We ran r2SCAN+rVV10 on the reaction Si-C + NH3 → Si-NH2 + H-C of one molecule with one Si-C bond in amorphous hydrogenated silicon carbonitride (a-SiCN:H) containing 21 at.% hydrogen (Si$_{46}$N$_{32}$C$_{26}$H$_{28}$ model) (one bond chosen for product stability, 1.91 Å long, coordination 2 N + 2 C at the attacked Si and 1 H + 3 Si at the leaving C, angles to the bond at that C 84°, 114°, 122°) (remark: not checked against measurements; the glass is a bond-switching model; this glass's gap and easiest reactions may be those of defects) and found that its relative energy ΔE of the reactant complex (free gas + empty glass = 0) is 0.53 eV.
When the reaction Si-O + H2O → Si-OH + H-O of one molecule with one Si-O bond in a-CaMgSi$_{2}$O$_{6}$ (for a representative 1.59 Å bond between the Si under attack (bound to 4 O) and the leaving-group O (bound to 1 Si and 2 Ca, at 129° and 130° to the bond)) is calculated with rev-vdW-DF2 on r2SCAN+rVV10 geometries (remark: not checked against measurements; a learned potential made the glass; other bonds change too; the search is unsure in glasses with a metal), the relative energy ΔE of the reactant complex (free gas + empty glass = 0) is -0.65 eV.
When the reaction Hf-O + H2O → Hf-OH + H-O of one molecule with one Hf-O bond in a-Hf$_{2}$Si$_{2}$O$_{5}$N$_{2}$ (at one Hf–O bond (2.02 Å) chosen for its low-lying transition state, where the attacked Hf has 3 O and 2 N neighbors and the leaving O has 3 Hf, at 122° and 133° to the bond) is calculated with PBE0-D3(BJ) on r2SCAN+rVV10 geometries (remark: not checked against measurements; a learned potential made the glass; other bonds change too; the search is unsure in glasses with a metal), the relative energy ΔE of the reactant complex (free gas + empty glass = 0) is -1.67 eV.
We ran r2SCAN on r2SCAN+rVV10 geometries on the reaction Si-CH3 + HF → Si-F + CH4 of one molecule with one Si-CH3 bond in Si$_{30}$C$_{10}$O$_{55}$H$_{30}$ supercell representing OSG (SiCOH) with 1 terminal methyl per 3 Si (attack on Si bonded to 3 O and 1 C, cleaving one typical 1.83 Å bond to C that carries 3 H and 1 Si, at 110°, 110° and 112° to that bond) (remark: not checked against measurements; the glass is a bond-switching model) and found that its relative energy ΔE of the reactant complex (free gas + empty glass = 0) is -0.36 eV.